Calculated properties

Crystal, Symmetry, Case, Method, Remark, Result
orthorhombic titanium silicide TiSi₂, Fddd, "beryllium hopping between interstitial positions, axes a < b < c", r²SCAN, -, Bader charge of Be in the lowest-energy configuration 1.32 e; local magnetic moment on Be in the most stable configuration 0 μ_B; ΔV_rel (ground state) 9.2 Å^3; minimum Be-Si distance in the ground state 2.03 Å; minimum Be-Ti distance in the ground state 2.50 Å
MgO, Fm-3m, "B on Mg's site next to Ti on Mg's site, charge -1, spin 1, about Cs symmetry", r²SCAN on HSE06 geometries, -, combined contribution of all boron atoms to the net spin magnetisation 0.44 electrons; combined contribution of all magnesium atoms to the net spin magnetisation 0.04 electrons; combined contribution of all oxygen atoms to the net spin magnetisation 0.30 electrons; combined contribution of all titanium atoms to the net spin magnetisation 1.22 electrons
interstitial H in the HfO₂/Ge(001) interface region, -, "0.1 Å into the Ge from interface 2, the lower (001) face of Ge against HfO2, bonded to 1 O at charge +1, bonded to 1 O at charge -1", HSE, "one site in one model; a metastable level; includes a wider rearrangement of the stack; the H stays a proton, with its electrons on the stack's own atoms; this method missed its lab check", "ε(0/-1) − E_VBM, Ge 0.39 eV; CTL (0/-1) depth below the Ge CBM 0.28 eV; E_t − E_v (0/-1), a-HfO₂ 2.18 eV; conduction band minimum of amorphous HfO₂ minus the (0/-1) charge transition level 3.38 eV"
the gas-phase oxidative addition Ir(C2H4)(acac) + CH3OH → IrH(C2H4)(CH3O)(acac), -, acac: acetylacetonate, transition-state theory with Eckart tunneling on r²SCAN-D4//ωB97X-D3(BJ), "the same calculation in ωB97M-V missed its lab check on rates; overstated, as the saddle lies below the reactants; may be far slower at low pressure", log10 of the high-pressure-limit rate constant (cm³ molecule⁻¹ s⁻¹) at 100 °C -9.4; log10 of the high-pressure-limit rate constant (cm³ molecule⁻¹ s⁻¹) at 200 °C -9.3; log10 of the high-pressure-limit rate constant (cm³ molecule⁻¹ s⁻¹) at 300 °C -9.3; log10 of the high-pressure-limit rate constant (cm³ molecule⁻¹ s⁻¹) at 400 °C -9.5
amorphous BN (sp²-bonded) containing one interstitial Ge atom, -, "charge +2, Fermi level at mid-gap, mean over cells' lowest sites", HSE06 on r²SCAN geometries, not checked against measurements; the glass is a bond-switching model; the glass settled further in some cells, dissolution energy with respect to a free Ge atom -3.10 eV
interstitial O beneath the Si-terminated (011) surface of MnP-type RhSi, -, "axes b < a < c, the most weakly bound atom of an adsorbed layer of 10.1 O atoms/nm² (8 per cell), with the others left on the surface, most stable site up to 2.15 Å deep", rev-vdW-DF2, "the layer reconstructs the surface, and other reconstructions may be lower; a whole plane shifted sideways, so it may depend on the slab's size; metastable, as a structure with a displaced host atom lies lower", largest atomic displacement in the host lattice caused by all the cell's oxygen atoms together 2.12 Å; substrate deformation energy per supercell caused by all its O atoms 9.32 eV
amorphous gallium zinc oxide with an atomic Ga:Zn ratio of 1:1, -, "O atom (bonded to 2 Ga and 1 Zn; 4.00 Å from the defect) at interstitial H (charge +1; as a hydroxyl; nearest metals Ga at 2.4 Å, Zn at 2.7 Å, Ga at 2.8 Å, Zn at 2.8 Å and Ga at 3.4 Å)", r²SCAN, "not checked against measurements; a learned potential made the glass; without the cell's charged background, about 0.2 eV higher per unit of positive charge; with the core hole its sign may differ", initial-state contribution to the O 1s binding energy shift from the average over O atoms in the defect-free film 0.18 eV; initial-state oxygen 1s core-electron binding energy minus that of the same atom without the defect -0.03 eV
"near-interfacial V_O defect with one N atom added, a-La₂O₃ on a-HfO₂", -, 0.5 Å into the amorphous HfO2 from interface 1, HISS, one site in one model; a lower structure may be missing; not checked against measurements, "binding energy E_b referenced to an isolated N atom, positive for a bound state, for the Fermi level at the middle of the amorphous La₂O₃ band gap 3.64 eV"
amorphous In-Ga-Zn-O (In:Ga:Zn = 5:1:6), -, "In atom (bonded to 6 O at 2.09 to 2.40 Å), defect-free, quenched sample 6", HSE06 on r²SCAN geometries, "such values missed their lab check, which had only other elements; a learned potential made the glass", ¹¹⁵In quadrupole coupling C_Q (eQV_zz/h) -166 MHz
cubic magnesium zinc selenide MgZn₇Se₈, F-43m, "copper substituting for zinc (Cu_Zn), an ordered alloy, on the 4b site with 4 Se neighbours at a mean 2.47 Å", DD-RSH-CAM, this method missed its lab check on levels, "zero-phonon transition energy for electron capture by the q = 0 defect 1.36 eV; reorganisation energy λ for electron capture by a centre of charge 0 0.20 eV; mean phonon energy E_ph for capture of an electron by the 0 charge state 25 meV; Huang–Rhys factor S (lower bound, electron capture, q = 0) 7.9; classical ΔE_b for nonradiative electron capture at charge 0 1.68 eV; vertical emission energy for radiative electron capture by the 0 state 1.16 eV"
reaction MoCp2Cl2(g) + 10/3 N2O(g) → Mo(s) + 4/3 CpH(g) + 10/3 CO(g) + 10/3 N2(g) + 2 HCl(g), -, -, CCSD(T) with measured sublimation enthalpies, -, heat of reaction at 298 K (ΔH) -7.03 eV
cyclo[CH(O)CHCHCH₂CHCH]_ad + O_ad → cyclo[CH(O)CHCHCHCHCH]_ad + OH_ad on the (100) surface of Rh, -, -, harmonic transition-state theory on rev-vdW-DF2, this method missed its lab check on barriers; a lower minimum than the products' lies just after the saddle, "log10(k_rev/s⁻¹) at 300 °C, per site at unit coverages 0.3"
amorphous indium gallium oxide with an atomic In:Ga ratio of 1:5, -, "Ga atom (bonded to 4 O; 3.05 Å from the defect) at an O vacancy (charge 0; the missing O was bonded to 4 Ga; nearest metals Ga at 1.9 Å, Ga at 1.9 Å, Ga at 2.4 Å, Ga at 2.8 Å and Ga at 3.1 Å)", LAK on r²SCAN geometries, such values missed their lab check; a learned potential made the glass; includes a lasting rearrangement of the glass, C_Q(⁷¹Ga) 16.2 MHz
amorphous Si₃N₄ with NH₂ and NH surface densities of 4.3 and 4.3 nm⁻², -, "etch step (*N)3Si(OH) + H2O(g) → (*N)2Si(OH)2 + *NH (H2O breaking the Si-N back bond), at the Si that starts bonded to O at 1.65, N at 1.74, N at 1.75 and N at 1.77 Å, whose 1.77 Å bond breaks, 1.16 nm² cell", HSE06-D3(BJ)//r²SCAN+rVV10, "not checked against measurements; its edge-sharing tetrahedra may be unusually reactive; one patch of a glass that a learned potential made; one site of one small amorphous model; the surface is metastable, as it has a lower form", ΔE (separated reactants → product) 0.71 eV
hexagonal niobium boride NbB₂, P6/mmm, "nickel diffusing by the vacancy mechanism, on Nb's site, paired with a vacancy of Nb", r²SCAN, not checked against measurements; the ideal crystal is unstable in this method, binding energy of the solute–vacancy pair (positive values mean binding) -0.05 eV
the reaction H2* → 2 H* on Ir(111) precovered with 7.8 Cl per nm², -, 1.03 nm² cell, harmonic transition-state theory on RPBE//rev-vdW-DF2, the search may have missed a lower arrangement of the layer; no saddle was found on the path, "log10 k_f(200 °C) in s⁻¹ 11.4; log10 k_f(300 °C) in s⁻¹ 11.8; log10 k_f(400 °C) in s⁻¹ 12.0; log10(k_rev/s⁻¹) at 300 °C, per site at unit coverages 10.9; log₁₀ of the reaction probability per gas-surface collision at 300 °C, without blocking by the layer -4.5"
(101) surface of α-cristobalite SiO₂ with 4.9 Q³ silanols/nm², -, "band of the antisymmetric N-C stretch of CH3 bonded to N (mixed with the rock of CH3 bonded to N; 2 modes per cell) at the reacting site after the step O-SiMe3* + SiH(NMe2)3 → O-SiH(NMe2)2* + SiMe3(NMe2) (earlier: SiMe3(NMe2) binds at O-H and loses NMe2 as HNMe2), 1.6 nm² cell", GGA-PBEsol, not checked against measurements; the product may have lower forms, infrared band strength per cell for out-of-plane polarisation 24 km/mol
amorphous In-Ga-Zn-O (In:Ga:Zn = 1:2:1), -, "Zn atom (bonded to 4 O at 1.92 to 1.99 Å), defect-free, quenched sample 5", r²SCAN, such values missed their lab check; a learned potential made the glass, ⁶⁷Zn NQCC (C_Q) 17.3 MHz; asymmetry η_Q of the quadrupole coupling tensor 0.28
the gas-phase ligand exchange Ir(Me-amd)(CO)2 + SiH3N(CH3)2 → Ir(N(CH3)2)(CO)2 + SiH3N(C(CH3)(NCH3))(CH3), -, "Me-amd: N,N'-dimethylacetamidinate", PBE0-D3(BJ)//ωB97X-D3(BJ), not checked against measurements, enthalpy change from reactants to products at 298 K 100.4 kJ/mol
pristine TiN(100), -, "C atom (in C4H10O3P; bonded to 2 H and 2 C; one of 2 alike) of reacted BuPO3H2 (split into C4H10O3P (on Ti) and H (on Ti)), coverage 0.56 per nm²", PBEsol ΔSCF on r²SCAN+rVV10 geometries, "not checked against measurements; other products may be lower; the hole is probably overscreened in this small cell; a charge-transfer final state, so the main line may lie higher", "core-level C 1s binding-energy shift (relative to C bonded to 2 H and 2 C in gaseous BuPO3H2, a mean over 2 such atoms, after adding the adsorbate-free surface's work function) -1.78 eV"
amorphous In-Ga-Zn-O (In:Ga:Zn = 2:1:3), -, "O atom (bonded to 2 In, 1 Ga and 2 Zn at 1.89 to 2.50 Å), defect-free, quenched sample 5", HSE06 on r²SCAN geometries, such values missed their lab check; a learned potential made the glass, nuclear quadrupole coupling constant C_Q of ¹⁷O 0.99 MHz
NiSi2, Fm-3m, "C migration by the interstitial mechanism, at the highest saddle for diffusion in three dimensions, C next to 2 Si and 2 Ni", r²SCAN, "rough, from a coarse k-mesh", trace of the relaxation volume tensor 10.0 Å^3
non-crystalline Na₂Si₂O₅, -, "one H2 molecule, at one cell's bottleneck, in a ring of 2 Na, 5 Si and 7 O atoms, centred 1.1 Å from the nearest atom of the undisturbed glass, closest contact H to O 2.15 Å", r²SCAN on r²SCAN+rVV10 geometries, "not checked against measurements; a learned potential made the glass; bonds of the glass change; one of the path's saddles is unconfirmed, so the barrier may be too low", "permeation barrier (highest point on the lowest-barrier path through the glass, relative to the free gas) 0.51 eV; migration barrier from the lowest-energy site to the highest saddle point on the most favorable path through the glass 0.56 eV"
InGaZnO₄ quenched into the amorphous state at 3 K ps⁻¹, -, "In atom (with a share of the trapped electrons; neighbours O at 2.06, 2.21, 2.41 and 2.42 Å; nearest metal In at 2.85 Å; 2.13 Å from the defect) at an O vacancy with one H 2.1 Å away (charge -1; as H on metal; the missing O was bonded to 2 In, 1 Ga and 1 Zn; the metals nearest to the vacant site are In at 1.3 Å, In at 2.1 Å, Ga at 2.3 Å, Zn at 2.7 Å and Ga at 3.4 Å)", r²SCAN, "a learned potential made the glass; metals trap two of the electrons, and in HSE06 such forms are almost never as stable as charge +1", n_s(defect) − n_s(no defect) within the same atom's sphere 0.22
"4H-SiC(0001), with one OH on each top Si atom", -, "reaction O-H* + AlMe3 → O-AlMe2* + CH4 (first ligand exchange), 0.98 nm² cell", HSE06-D3(BJ)//r²SCAN+rVV10 with a CCSD(T) cluster correction, r2SCAN+rVV10 missed its lab check on barriers; a lower path may exist; on the hexagonally stacked one of this polytype's two terraces, "energy barrier relative to the adsorbed reactants 0.65 eV; transition-state energy relative to the separated reactants -0.16 eV; reverse activation barrier E_a,r with respect to the adsorbed products 2.53 eV; overall barrier for reaction and desorption, taken as the largest uphill energy difference from any earlier to any later state 0.65 eV"
unsupported (100) thin film of β-phase (C2/m) Ga₂O₃ with a thickness of 6 cation layers, -, "indexed on a 12.2 × 3.0 × 5.8 Å cell, 2×1 cell, bare, doped with 2 Zn for Ga and 1 O vacancy per 35 Å² cell, dopants in the outermost cation layer", r²SCAN on r²SCAN+rVV10 geometries, not checked against measurements, solution energy (taking up wurtzite ZnO and giving off β-Ga2O3) 0.433 eV per Zn; change in vacuum-level discontinuity on dopant incorporation (surface near the dopants minus remote surface) -0.26 eV
cubic ruthenium silicide RuSi, Pm-3m, V_Ru–Br complex, r²SCAN+rVV10 on rescaled r²SCAN geometries, "not checked against measurements; the small cell strains the interstitial, raising its energy", log10 of the vacancy concentration per host atom required to trap 50% of the Br at 100 °C -70.6; log10 of the vacancy concentration per host atom required to trap 50% of the Br at 400 °C -39.6; log10 of the vacancy concentration per host atom required to trap 50% of the Br at 800 °C -25.0
cubic Ir-Al compound IrAl, Pm-3m, "zinc diffusing by the vacancy mechanism, on Ir's site, paired with a vacancy of Ir", optB86b-vdW on r²SCAN geometries, the same calculation in r2SCAN missed its lab check; an upper bound, activation energy of diffusion at a fixed vacancy concentration 4.37 eV
an O vacancy with added 2 H near the interface of Al2O3 on GaN(0001), -, "2.7 Å into the amorphous Al2O3 from interface 1, the Ga face, (0001), of GaN against Al2O3", r²SCAN, one site in one model; includes a wider rearrangement of the stack; a lower structure may be missing; the passivant doesn't stay bonded at the defect; not checked against measurements, "binding energy relative to 2 atomic H (positive if bound), E_F = 0 at the GaN VBM 4.81 eV"
"aqueous HF₂⁻ cleavage of the B-N bond of the B(NH₂)₂-NHB(NH₂)₂ cluster, a model of boron nitride", -, "3 further explicit waters, etchant at 1 mol/L, associative path", ωB97M-V/C-PCM//B3LYP-D4, this method missed its lab check; the change with temperature is unreliable, log10 of the Eyring rate constant per bond (s⁻¹) at 80 °C and 1 M etchant -0.4
aluminum nitride AlN, P6₃mc, "ordered substitutional alloy with B occupying 1/4 of the Al sites, wurtzite structure, neutral Al3BN4 cell of symmetry Cm, B fills whole (0001) planes, in shear on (10-10) along [-12-10], other stresses relaxed", HSE06 on r²SCAN geometries, "not checked against measurements; the cell distorts with no load, and only one orientation of that was followed; B has broken a bond, so the cell is no longer wurtzite; earlier instabilities weren't tested", ideal shear strength (estimated at the r2SCAN peak strain) 11.8 GPa
(110) surface of α-PbO2-type (Pbcn) GeO2, -, "with water at a chemical potential of -1.0 eV from a free molecule's energy at 0 K, lowest termination found", r²SCAN+rVV10, not checked against measurements, water coverage 6.1 H2O per nm²